First-principles data

Within scalar-relativistic r2SCAN, an isolated neutral Ca–Hf atom pair (putative electronic ground state) is found to have a highest occupied orbital energy (2.2 Å apart) of -2.74 eV, a highest occupied orbital energy (2.4 Å apart) of -2.89 eV, a highest occupied orbital energy (2.6 Å apart) of -3.15 eV and a highest occupied orbital energy (2.8 Å apart) of -3.18 eV.
the gas-phase dissociative electron attachment e⁻ + Ir(CO)(PMe3) → Ir(CO)⁻ + PMe3 was studied in PBE0-D3(BJ)//ωB97X-D3(BJ) (remark: not checked against measurements; includes a large, rough spin-orbit shift), where its thermochemical threshold energy at 0 K equals 1.24 eV.
Within LAK on r2SCAN geometries, an O atom (bonded to 3 In; 2.06 Å from the defect) at interstitial H (charge +1; as a hydroxyl; nearest metals Zn at 2.5 Å, In at 2.6 Å, In at 2.7 Å, In at 2.9 Å and In at 3.2 Å) in amorphous In-Ga-Zn oxide (In:Ga:Zn = 2:1:1) (remark: such values missed their lab check; a learned potential made the glass) is found to have a quadrupole coupling C_Q of ¹⁷O of 3.37 MHz.
The point defect Sr_Al in corundum (Al2O3) (charge state -1, off-center Sr, free-carrier scattering neglected, defect concentration 1×10²⁰ cm⁻³, directionally averaged) was studied in PBEsol (partly with r2SCAN force constants) + T-matrix and Boltzmann transport (remark: the same calculation in r2SCAN missed its lab check on dopants that give free carriers; the defect's scattering is probably a little low), where its lattice thermal conductivity at 300 K (with only the defect's force-constant change) equals 29.3 W/(m K).
The reaction SiH3Cl(g) → SiH2Cl* + H* (dissociative adsorption) at two bonded surface atoms (bare Ge and bare Ge) on Ge(110) surface with all other surface sites capped by H (slab model with a 1.36 nm² lateral cell) was studied in r2SCAN+rVV10, where its zero-point correction to the activation barrier (from the adsorbed state) equals -0.03 eV, its zero-point correction to the transition-state energy (relative to the separated reactants) equals -0.01 eV, its zero-point correction to the adsorption energy before reaction equals 0.01 eV and its zero-point correction to the reaction energy (from the separated reactants to the product) equals 0.03 eV.
Within DFT (PBEsol), polar orthorhombic (Pca21) HfO2 with Ga on 12.5% of the cation sites and Ta on 12.5% of the cation sites (stress-free, one quasi-random Hf24Ga4Ta4O64 cell, single domain, axis 1 the long one and 3 along the polarization as counted from fluorite) (remark: not checked against measurements) is found to have a piezoelectric constant e31 of -3.13 C/m², a piezoelectric constant e32 of -1.90 C/m², a piezoelectric constant e15 of -0.53 C/m² and a piezoelectric constant e24 of 0.79 C/m².
Within r2SCAN meta-GGA, an O atom (neighbours Ga at 1.83 Å (which has 4 O), Zn at 1.93 Å (4 O), Zn at 1.94 Å (4 O); 2.43 Å from the defect) at interstitial H (charge -1; as H on metal; nearest metals Ga at 1.6 Å, In at 2.5 Å, In at 2.5 Å, Zn at 2.6 Å and Ga at 2.6 Å) in reduced-density amorphous InGaZnO4 (ρ = 5.53 g cm⁻³) (remark: such values missed their lab check; a learned potential made the glass; usually not the lowest form at this charge; the sign means little, as η is near 1) is found to have a quadrupole coupling C_Q of ¹⁷O of -4.46 MHz and a field-gradient asymmetry η of 0.90.
Within rev-vdW-DF2, Al(CH3) overlayer on CoAl(110) with both Al and Co exposed (slab area 0.91 × 10⁻¹⁴ cm² per cell) (remark: a forced packing, past saturation) is found to have a work function (9.9 per nm²) of 4.12 eV.
the reactant complex of the gas-phase reaction Ru(cyclo[CHCHCHCHN])(EtCp) + Si(NH2)4 → Ru(NHSi(NH2)3)(EtCp) + cyclo[CHCHCHCHNH] (singlet; second reactant: a molecular model of an amino group; surface modeled: silicon nitride) was studied in ωB97X-D3(BJ), where its entropy at 298 K and 1 bar relative to the separated reactants equals -161.9 J/(mol K) and its total Hirshfeld charge on the first reactant's atoms equals 0.03 e.
Mn migration by the interstitial mechanism in Ta2N (P-31m) was studied in r2SCAN meta-GGA, where its Bader charge of Mn (in the lowest state) equals -1.11 e, its magnetic moment of Mn (in the lowest state) equals 0.0 μB, its relaxation volume (in the lowest state) equals 14.8 Å³, its shortest Mn-N distance (in the lowest state) equals 2.11 Å and its shortest Mn-Ta distance (in the lowest state) equals 2.33 Å.
Within transition-state theory on rev-vdW-DF2//r2SCAN+rVV10, the reaction Si2Cl6 → Si(SiCl3)Cl2* + Cl* at a full inhibitor layer of butanethiol (bound by BuSH → C4H9* + S* + ½ H2; 2.7 per nm²), less one molecule per cell, on clean W(110) surface (1.48 nm² supercell, gas pressure 10 Pa) (remark: not checked against measurements; the product can fall back, so it assumes a further step that takes 1 s; with estimated vibrations) is found to have a log10 of the net rate per site in s⁻¹, ignoring competing reactions (250 °C) of 4.1, a log10 of the net rate per site in s⁻¹, ignoring competing reactions (400 °C) of 1.6 and a log10 of the net rate per site in s⁻¹, ignoring competing reactions (550 °C) of -1.3.
The point defect N_i in Ru (P6_3/mmc) (1 bar N2 atmosphere, in the absence of compound formation) was studied in RPBE on rescaled r2SCAN geometries (remark: the same calculation in r2SCAN missed its lab check on heats of solution), where its log10 of the solubility in N atoms per host atom (100 °C) equals -33.0, its log10 of the solubility in N atoms per host atom (400 °C) equals -20.3 and its log10 of the solubility in N atoms per host atom (800 °C) equals -14.3.